{"formula": "L10 PdNi(110)", "case": "d_slab = 7.5 Å", "xc": "DFT-r2SCAN", "net moment [μB per atom]": 0.64}
{"formula": "Rh₃Co₂Ni", "sg": "R32", "xc": "LDA (VWN)", "net moment [μB per atom]": 0.95}